Simulation summary

CuO in P4_2/mmc was studied in LDA, where its density of states within about 0.4 eV of the Fermi level equals 0.559 states/eV per atom.
A Sb-on-Nb substitution in Ta4NbCN4 in P3m1 (on 1 of 4 sublattice sites) was studied in HSE06 (remark: doubtful: it includes the strain energy of another functional's geometry), where its substitution energy equals 5.5 eV.
A P-on-O substitution (site 1 of 2) in Ca3MoO6 in R-3 (on 1 of 24 sublattice sites) was studied in HSE06, where its calculated widest gap near the Fermi level equals 1.723 eV, its calculated gap between filled and empty levels equals 1.723 eV, its net spin moment of the cell equals 1 μB and its largest spin moment on one atom equals 0.508 μB.
A (100) slab of Ti6MoCu in I4/mmm (thickness t = 10.7 Å) was studied in LDA (remark: doubtful: it includes the strain energy of another functional's geometry), where its surface energy equals 2.1 J/m².
Within r²SCAN, an As-on-S substitution (site 2 of 2) in ScIn3S6 in R3 (on 1 of 18 sublattice sites) is found to have a substitution energy of 2.4 eV.
Within r²SCAN, As substituting for Sb in Pd6SiSb2 in P31m (1 in 12) is found to have a lattice constant a of 6.911 Å, a lattice constant c of 3.553 Å, a mean distance from the doped site to its 9 nearest neighbours of 2.712 Å and a change in volume per atom of -0.708 %.
Within HISS, a (10-10) thin film of LaScPd2Ga2 (approximately 12 Å thick) is found to have a work function of 4.4 eV.
Within r²SCAN, Ca2Ag3In2 in C2/m is found to have a calculated band gap of 0.0 eV.
A (010) slab of Cr2NiB2 in Immm (thickness t = 10.8 Å) was studied in HISS, where its density of states within about 0.2 eV of the Fermi level equals 0.338 states/eV per atom.
Within r²SCAN, Lu substituting for Sc in rock-salt ScSe in Fm-3m (1 in 16) is found to have a density of states within about 0.4 eV of the Fermi level of 0.623 states/eV per atom.
Ba2InO4 in I4/mmm was studied in PBEsol, where its volume equals 17 Å³ per atom.
Within rMS-RPBEl, a (001) slab of MgRh4Se8 in F-43m (thickness t = 5.2 Å) is found to have a calculated band gap of 0.0 eV.
Zr2PdSi2 in Immm was studied in HISS, where its calculated band gap equals 0.0 eV.
Within HSE06, a neutral W vacancy defect (site 2 of 8) in Ta3NbW8 in P3m1 (calculated in a cell of 36 atoms) is found to have a density of states within about 0.4 eV of the Fermi level of 0.504 states/eV per atom.
A (110) slab of IrRh in Pmmn (thickness t = 4.4 Å) was studied in HSE06 (remark: doubtful), where its density of states within about 0.2 eV of the Fermi level equals 0.995 states/eV per atom.
Within PET-OMat-S (machine-learned potential), a (100) slab of InP in P4_2/mnm (thickness t = 14.3 Å) is found to have a surface energy of 0.4 J/m². Experimentally, InP (F-43m) has a surface energy of 0.86 J/m² ((110) face, fracture surface energy).
Within r²SCAN, Br substituting for O in Cs4RuO4 in I4/m (1 in 16) (remark: not the ground state; doubtful: the moment doesn't fit the electron count, so bands are partly filled on this k-mesh) is found to have a net spin moment of the cell of 7.789 μB and a largest spin moment on one atom of 1.253 μB.
Within MVS, Cd substituting for Cu in Sr2IrCuO6 in I4/m (1 in 5) (remark: not the ground state; doubtful) is found to have a density of states within about 0.4 eV of the Fermi level of 0.117 states/eV per atom, a spin polarisation near the Fermi level of 29.93 %, a net spin moment of the cell of 11 μB and a largest spin moment on one atom of 1.578 μB.
Within HSE06, a (100) slab of Ag2CdSiTe4 in I-42m (thickness t = 6.3 Å) is found to have an ionization potential of 5.6 eV.
ε-FeSi in P213 was studied in MACE-MPA-0 (machine-learned potential), where its volume equals 11 Å³ per atom.
Within r2SCAN+D3(BJ), a Te-on-I substitution (site 2 of 8) in 8H-CdI2 in P3m1 (on 1 of 24 sublattice sites) is found to have a calculated widest gap near the Fermi level of 1.700 eV and a calculated gap between filled and empty levels of 0.415 eV. Measurements on undoped CdI2 (hexagonal) find a band gap of 3.47 eV.
Within HSE06, brownmillerite Ca2Al2O5 is found to have a calculated widest gap near the Fermi level of 5.310 eV and a calculated gap between filled and empty levels of 5.310 eV.
B5P2AsSb2 in C2 was studied in SCAN, where its calculated smallest direct gap equals 2.032 eV.
A (001) slab of CmAs in Fm-3m (thickness t = 8.7 Å) was studied in PBEsol (remark: doubtful), where its spin polarisation near the Fermi level equals 48.35 %.
Within LAK, TaNb3Cr8 in P-4m2 (remark: doubtful: it includes the strain energy of another functional's geometry) is found to have an energy of mixing from TaCr2 and NbCr2 in the Fd-3m structure of -0.268 meV/atom.
Within rev-vdW-DF2, WMoSeTe3 in P-6m2 is found to have a lattice constant a of 3.473 Å and a lattice constant c of 27.73 Å.
Within MACE-MPA-0 (machine-learned potential), Ta5TiFe2 in P-4m2 is found to have a volume of 16 Å³ per atom.
The (101) surface of YScAs in P4/nmm (3.6 Å film) was studied in HSE06, where its density of states within about 0.2 eV of the Fermi level equals 0.933 states/eV per atom.
Within MS0, Sc5Ga2Si in Fmmm is found to have a density of states within about 0.4 eV of the Fermi level of 0.958 states/eV per atom.
V8Sn in I4/mmm was studied in r²SCAN, where its lattice constant a equals 9.133 Å, its lattice constant c equals 3.073 Å, its density equals 6.819 g/cm³, its mean distance to the nearest neighbour equals 2.520 Å and its mean distance from V to its 2 nearest neighbours equals 2.489 Å.
Within r2SCAN+D3(BJ), a sheet of NiTe in R3m (2 layers) is found to have a density of states within about 0.2 eV of the Fermi level of 0.724 states/eV per atom.
Within LDA, Ni4SnGeS8 in F-43m is found to have a volume of 17 Å³ per atom.